| Formula | System | Functional | Remark | Result |
|---|---|---|---|---|
| otherwise H-covered Si(111) | reaction CH3* + H* → CH4(g) (recombinative desorption) at two neighbouring top atoms (Si-CH3 and Ge-H), 1.15 nm² cell | r2SCAN+rVV10 | a state with two lone dangling bonds may have a lower, spin-polarized form | zero-point energy correction to the reaction energy to the separated products 0.01 eV |
| dimer-reconstructed Si(100)-(2×1) surface with each dimer atom capped by one H | etch step (*Si)SiH3 + H(g) → *Si• + SiH4(g) (H• breaking the last Si-Si back bond; once the site has reacted with 2 H2), surface area of 1.18 nm² per cell | r2SCAN+rVV10 | - | zero-point correction to ΔEr, non-interacting reactants to non-interacting products 0.14 eV |
| Rh(111) whose terrace holds 1.0 F atoms per nm² | etch step *RhF + *F → RhF2(g) (the Rh is an adatom, and takes F from the terrace), surface area of 0.99 nm² per cell | r2SCAN+rVV10 | r2SCAN+rVV10's magnetism here may be an artefact; the open-shell product is less sure | zero-point correction to the reaction energy to the separated products -0.02 eV |
| fluorinated monoclinic HfO2(-111), with 18.3 F per nm² | ligand transfer F* + SiCl4 → Cl* + SiFCl3, which hands Cl to a top Hf atom (originally bonded to 5 F and 3 O), 1.31 nm² cell | r2SCAN+rVV10 | other bonds change too; the product has a lower form; the starting site has a lower form; the surface is metastable, as it has a lower form | zero-point correction to ΔEr, non-interacting reactants to non-interacting products 0.01 eV |
| hydrogen-passivated Ge(100)-2×1 surface with one hydrogen atom on each dimer atom | etch step (*Ge)2GeF2 + F2(g) → (*Ge)GeF3 + *GeF (F2 breaking the Ge-Ge back bond; once the site has reacted with 1 HF), simulation cell of 1.28 nm² | r2SCAN+rVV10 | - | ΔE_ZPE for forming the product from the separated reactants 0.05 eV |
| amorphous Si4O5N2 network | reaction Si-O + HF → Si-F + H-O of one molecule with one Si-O bond, attack on Si bonded to 4 O, cleaving one typical 1.59 Å bond to O that bridges 2 Si at 128° | r2SCAN+rVV10 | a learned potential made the glass; the attacked bond doesn't fully break | zero-point energy correction to the reaction energy (relative to the free gas and the empty glass) 0.12 eV |
| Ru(0001) whose terrace holds 1.0 Cl atoms per nm² | etch step *RuO3 + *Cl → RuO3Cl(g) (the Ru is an adatom, and takes Cl from the terrace), surface area of 1.01 nm² per cell | r2SCAN+rVV10 | the open-shell product is less sure | zero-point correction to the reaction energy to the separated products -0.04 eV |
| β-Si3N4(0001), surface coverage 6.0 NH2 nm⁻² and 6.0 NH nm⁻² | reaction N-H* + WCl5 → N-WCl4* + HCl (first ligand exchange), A = 1.50 nm² per surface cell | r2SCAN+rVV10 | other bonds change too | change in the reaction energy on including ZPE, for separated reactants going to separated products -0.11 eV |
| Al(111) whose terrace holds 0.9 I atoms per nm² | etch step *AlI + *I → AlI2(g) (the Al is an adatom, and takes I from the terrace), surface area of 1.10 nm² per cell | r2SCAN+rVV10 | the open-shell product is less sure | zero-point correction to the reaction energy to the separated products -0.01 eV |
| non-crystalline SiO2 bearing 4.1 fluorine atoms per nm² | etch step (*O)SiF3 + HF(g) + NH3(g) → *OH + NH3(g) + SiF4(g) (HF breaking the last Si-O back bond, with NH3 as the proton's relay; once the site has reacted with 1 HF), Si site with initial Si-F bond lengths of 1.56, 1.57 and 1.57 Å and Si-O of 1.61 Å, cleavage of the 1.61 Å bond, 1.45 nm² surface cell | r2SCAN+rVV10 | one patch of a glass that a learned potential made; one site of one small amorphous model; the surface is metastable, as it has a lower form | ZPVE term in ΔEr (sep. reactants → sep. products) 0.06 eV |
| amorphous LaAlO3 network | reaction La-O + NH3 → La-NH2 + H-O of one molecule with one La-O bond, at a representative 2.45 Å La–O bond, with the attacked La coordinated by 6 O, and the leaving O by 1 Al and 3 La at 99°, 112° and 121° to that bond | r2SCAN+rVV10 | a learned potential made the glass; other bonds change too; the attacked bond doesn't fully break | zero-point energy correction to the reaction energy (relative to the free gas and the empty glass) 0.09 eV |
| clean (111) surface of bixbyite In2O3 | ligand transfer O* + BBr3 → O-BBr2* + Br*, which hands Br to a top In atom (originally bonded to 5 O), surface area of 1.78 nm² per cell | r2SCAN+rVV10 | the ligand ends on another atom | reaction ZPE change, ΔZPE_rxn (product minus separated reactants) 0.04 eV |
| fluorinated α-Al2O3(0001), with 15.3 bridging F per nm² | etch step *AlF3 + *O + HF(g) + HF(g) → *AlF3-F + *O-H + HF(g) (HF splitting its H-F bond over AlF3 and O, with a second HF as the proton's relay), 1.37 nm² cell | r2SCAN+rVV10 | a surface atom is also pulled from its site | zero-point correction to ΔEr, non-interacting reactants to non-interacting products 0.12 eV |
| W(110) whose terrace holds 0.9 F atoms per nm² | etch step *W + *F → WF(g) (the W is an adatom, and takes F from the terrace), surface area of 1.13 nm² per cell | r2SCAN+rVV10 | the open-shell product is less sure | zero-point correction to the reaction energy to the separated products -0.04 eV |
| non-crystalline SiBCN with 8 atom % H (represented by Si28B24N54C8H10) | reaction Si-C + HF → Si-F + H-C of one molecule with one Si-C bond, one typical bond, r = 1.9 Å, θ(Si–C–X) = 99°/107°/119°, nearest neighbors of attacked Si: 3 N and 1 C, of leaving C: 2 B and 2 Si | r2SCAN+rVV10 | the glass is a bond-switching model; other bonds change too; this glass's gap and easiest reactions may be those of defects; the molecule splits at another bond first | zero-point energy correction to the reaction energy (relative to the free gas and the empty glass) 0.12 eV |
| amorphous Ta2O5 network | reaction Ta-O + NH3 → Ta-NH2 + H-O of one molecule with one Ta-O bond, one representative bond, d(Ta–O) = 2.07 Å, forming ∠Ta–O–Ta = 106° and 106°, attacked Ta bound to 6 O, leaving O to 3 Ta | r2SCAN+rVV10 | a learned potential made the glass; other bonds change too; the attacked bond doesn't fully break | zero-point energy correction to the reaction energy (relative to the free gas and the empty glass) 0.12 eV |
| 4H-SiC(000-1) that is otherwise covered with H | reaction SiHCl(g) → SiHCl* (addition to dangling bonds; the Si atom bridges the two sites) at two neighbouring top atoms (bare C and bare C), A = 0.98 nm² per surface cell | r2SCAN+rVV10 | - | difference in zero-point energy between the product and the separated reactants (product minus reactants) 0.13 eV |
| clean AlN (10-10) facet | reaction H2O(g) → OH* + H* (dissociative adsorption; OH goes to the Al atom and H to the N atom) at two bonded surface atoms (bare Al and bare N), A = 1.23 nm² per surface cell | r2SCAN+rVV10 | - | difference in zero-point energy between the product and the separated reactants (product minus reactants) 0.10 eV |
| c(4×4)β reconstruction of clean InAs(001) | reaction 2 As (top layer) → As2(g) + a dimer vacancy (desorption of a group V dimer) at the two atoms of one dimer (bare As and bare As), dimer at the centre of its block, simulation cell of 1.48 nm² | r2SCAN+rVV10 | for the first to leave a perfect terrace | zero-point energy correction to the reaction energy to the separated products -0.03 eV |
| amorphous InGaZnO4 network | reaction Ga-O + HF → Ga-F + H-O of one molecule with one Ga-O bond, one site chosen for a low-lying TS, bond length 2 Å, attacked Ga neighbors: 5 O, leaving O neighbors: 2 Ga + 2 In, angles to the bond: 93°, 100°, 121° | r2SCAN+rVV10 | a learned potential made the glass; other bonds change too; the molecule splits at another bond first; the attacked bond doesn't fully break | zero-point energy correction to the reaction energy (relative to the free gas and the empty glass) 0.11 eV |